DFT results

Formula  Space group  Method  Result
La2PdSn  Amm2  r²SCAN  minimum Pd–Sn interatomic distance 2.95 Å; minimum La–Pd interatomic distance 3.22 Å
BiSr₄SbO  I4mm  r2SCAN+rVV10  minimum Sr–O interatomic distance 2.49 Å; minimum Sr–Sb interatomic distance 3.28 Å; minimum Sr–Bi interatomic distance 3.46 Å
RbBa2US5  Immm  r2SCAN+rVV10  minimum U–S interatomic distance 2.57 Å; minimum Ba–S interatomic distance 3.08 Å; minimum Rb–S interatomic distance 3.79 Å
Pt₅MnMg₄  P4/mmm  r²SCAN  minimum Mn–Pt interatomic distance 2.71 Å; minimum Mg–Pt interatomic distance 2.73 Å
AuK₂Cs₃As₂  R3̄m  r2SCAN+rVV10  minimum Au–As interatomic distance 2.51 Å; minimum K–As interatomic distance 3.38 Å; minimum Cs–Au interatomic distance 3.55 Å; minimum Cs–K interatomic distance 3.69 Å
CeCaK₂Se₄  P2/m  r2SCAN+rVV10  minimum Ce–Se interatomic distance 2.82 Å; minimum Ca–Se interatomic distance 2.96 Å; minimum K–Se interatomic distance 3.24 Å
In₂CdRbBr₅  I4/mcm  r2SCAN+rVV10  minimum Cd–Br interatomic distance 2.61 Å; minimum In–Br interatomic distance 3.20 Å; minimum Rb–Br interatomic distance 3.53 Å
ScCuSe₂  P2₁/c  r²SCAN  minimum Cu–Se interatomic distance 2.42 Å; minimum Sc–Se interatomic distance 2.68 Å
Tl3BiF6  C2/m  r²SCAN  minimum Bi–F interatomic distance 2.26 Å; minimum Tl–F interatomic distance 2.70 Å
BeMgLiH₅  C2/c  r²SCAN  minimum Be–H interatomic distance 1.44 Å; minimum Li–H interatomic distance 1.79 Å; minimum Mg–H interatomic distance 1.82 Å
CeBa₂PoO₆  R3̄  r²SCAN  minimum Ce–O interatomic distance 2.24 Å; minimum Po–O interatomic distance 2.24 Å; minimum Ba–O interatomic distance 2.71 Å
As₃P  Cmcm  r²SCAN  minimum As–P interatomic distance 2.35 Å; As–As nearest-neighbor distance 2.47 Å
Sr2Ir2GaSn3  Cm  r²SCAN  minimum Ir–Ga interatomic distance 2.59 Å; minimum Ir–Sn interatomic distance 2.69 Å; minimum Sr–Ir interatomic distance 3.14 Å
CoCuAg₂F₆  P2₁/c  r2SCAN+U  minimum Cu–F interatomic distance 1.89 Å; minimum Co–F interatomic distance 2.01 Å; minimum Ag–F interatomic distance 2.40 Å
RhLa₃  Cmcm  r²SCAN  minimum La–Rh interatomic distance 2.93 Å
KH₂At  P2₁/m  r2SCAN+rVV10  H–H nearest-neighbor distance 0.75 Å; minimum K–H interatomic distance 2.98 Å; minimum H–At interatomic distance 3.50 Å
Al₄MnCr  P4/mmm  r²SCAN  minimum Cr–Al interatomic distance 2.59 Å; minimum Mn–Al interatomic distance 2.60 Å
ThCe₂Rb₃Te₆  C2/m  r2SCAN+rVV10  minimum Th–Te interatomic distance 3.16 Å; minimum Ce–Te interatomic distance 3.24 Å; minimum Rb–Te interatomic distance 3.61 Å
Sn₅GaIn₆  Immm  r²SCAN  minimum In–Ga interatomic distance 2.90 Å; Sn–Sn nearest-neighbor distance 3.13 Å
Zn₆AgIr  Pmm2  r²SCAN  Zn–Zn nearest-neighbor distance 2.54 Å; minimum Ir–Zn interatomic distance 2.63 Å; minimum Ag–Zn interatomic distance 2.69 Å
ScCeGe  I4/mmm  r²SCAN  minimum Sc–Ge interatomic distance 2.90 Å; minimum Ce–Ge interatomic distance 3.21 Å
Zn₂Au₄MgBa  R3̄m  r²SCAN  minimum Mg–Au interatomic distance 2.67 Å; minimum Au–Zn interatomic distance 2.71 Å; minimum Ba–Au interatomic distance 3.36 Å
K2Cd(O2)(SeO4)2  P-1  r²SCAN  O–O nearest-neighbor distance 1.20 Å; minimum Se–O interatomic distance 1.63 Å; minimum Cd–O interatomic distance 2.26 Å; minimum K–O interatomic distance 2.75 Å
TlLiIBr  P6₃mc  r2SCAN+rVV10  minimum Li–Br interatomic distance 2.45 Å; minimum Li–I interatomic distance 2.81 Å; minimum Tl–Br interatomic distance 3.14 Å